H-terminated Si(100)-(2×1) with one H per dimer atom, reaction Si-H* + ZrCl4 → Si-ZrCl3* + HCl (ligand exchange on a hydrogen-ended surface), 1.18 nm² simulation cell
functional: r2SCAN+rVV10
zero-point correction to the activation barrier (from the adsorbed state): -0.06 eV
zero-point correction to the transition-state energy (relative to the separated reactants): -0.05 eV
zero-point correction to the adsorption energy before reaction: 0.01 eV
zero-point correction to the reaction energy (from the separated reactants to the separated products): -0.05 eV

amorphous WO$_3$ with 4.1 × 10¹⁴ OH/cm² (model of W native oxide), reaction Ru(EtCp)(NC4H4) → RuC11H13N(H)* (in which the surface's O-H bond parts, with what it took from the surface in brackets; Ru(EtCp)(NC4H4) = (ethylcyclopentadienyl)(pyrrolyl)ruthenium), 1.46 nm² periodic slab model
functional: r2SCAN+rVV10
remark: one patch of a glass that a learned potential made
length of the new N-H bond in the product: 1.05 Å

gas-phase reaction MoF6 + Si(CH3)(OSiH3)3 → Mo(CH3)F5 + SiF(OSiH3)3, second reactant: a molecular model of a methyl; surface modeled: a low-k organosilicate
functional: PBE0-D3(BJ)//ωB97X-D3(BJ)
remark: not checked against measurements
activation enthalpy at 298 K (from separated reactants, singlet path): 195.9 kJ/mol

ferroelectric orthorhombic ZrO$_2$, copper-on-zirconium substitution
functional: r2SCAN
distance from the Cu atom to its nearest neighbour, O (charge -1): 1.97 Å
displacement of the Cu atom from the lattice site (charge -1): 0.30 Å
distance from the Cu atom to its nearest neighbour, O (charge -3): 1.90 Å
displacement of the Cu atom from the lattice site (charge -3): 0.97 Å

interstitial F in amorphous InGaZnO4 (cooled at 270 K/ps), at a site where it rests at charge -1 as a fluoride ion, with F bonded to Zn at 2.05 Å, Ga at 2.16 Å, In at 2.25 Å, Fermi level at the conduction band minimum, against ½F2
functional: HISS
remark: a learned potential made the glass; not checked against measurements; one site in one model
formation energy (charge -1): -4.53 eV

the gas-phase dissociative ionization e⁻ + AlMe2(OAc) → AlMe(OAc)⁺ + CH3 + 2 e⁻
functional: B2GP-PLYP-D3(BJ)//ωB97X-D3(BJ)
remark: not checked against measurements
thermochemical threshold energy at 0 K: 9.57 eV

the reaction CCHCH(O)CHCCC* → CCHCH(O)CHCC* + C* on Ru(10-11)
functional: rev-vdW-DF2
remark: not checked against measurements
reaction energy (each species adsorbed separately): -0.81 eV

cyclo[C(CH3)CH2CH2CH2CH] adsorbed on Si-terminated ZrSi2(021) (axes c < a < b)
functional: optB88-vdW//rev-vdW-DF2
remark: the same calculation in rev-vdW-DF2 missed its lab check on binding energies
harmonic free energy of adsorption at 10 Pa (200 °C): 0.30 eV
harmonic free energy of adsorption at 10 Pa (300 °C): 0.59 eV
harmonic free energy of adsorption at 10 Pa (400 °C): 0.86 eV

amorphous indium gallium zinc oxide with an atomic ratio of In:Ga:Zn = 3:1:1, O atom (bonded to 3 In; 2.93 Å from the defect) at an O vacancy holding one H (charge +1; as H on metal; the missing O was bonded to 1 In and 3 Zn; nearest metals Zn at 2.0 Å, Zn at 2.1 Å, Zn at 2.4 Å, In at 2.5 Å and In at 3.0 Å)
functional: LAK on r2SCAN geometries
remark: such values missed their lab check; a learned potential made the glass
quadrupole coupling C_Q of ¹⁷O: 4.22 MHz

the aqueous cleavage of the Si-O bond of Si(OH)3-OSi(OH)3 (a cluster model of SiO2) by water (helped by HF), 3 further explicit waters, etchant at 1 mol/L, associative path
functional: ωB97M-V/SMD//B3LYP-D4
remark: this method missed its lab check
Gibbs energy of the reactant complex relative to the separated reactants (25 °C): 14.3 kJ/mol
Gibbs energy of the first transition state relative to the separated reactants (Si-O forms and 2 H transfers, 25 °C): 90.3 kJ/mol
Gibbs energy of the intermediate relative to the separated reactants (adduct, 25 °C): 74.5 kJ/mol
Gibbs energy of the second transition state relative to the separated reactants (Si-O breaks and 2 H transfers, 25 °C): 88.6 kJ/mol
Gibbs energy of the product complex relative to the separated reactants (25 °C): 30.4 kJ/mol

rutile SnO$_2$, interstitial oxygen, charge 0, C2 symmetry, local vibrational mode: the only one, mainly a stretch of O-O
functional: r2SCAN
share of the mode's kinetic energy (on the defect's O): 0.49
share of the mode's kinetic energy (on an O 1.49 Å from the defect's O): 0.49
angle of the motion from the c axis (for the defect's O): 46 degrees

pair of neutral K and Hf atoms in vacuum, most stable electronic state found, E = 0 for the dissociated atoms
functional: scalar-relativistic CCSD(T)
remark: not checked against measurements
interaction energy (0.45 Å apart): 2538.0 eV
interaction energy (0.5 Å apart): 1811.2 eV
interaction energy (0.6 Å apart): 992.0 eV
interaction energy (0.7 Å apart): 585.7 eV
interaction energy (0.8 Å apart): 357.1 eV
interaction energy (0.9 Å apart): 222.9 eV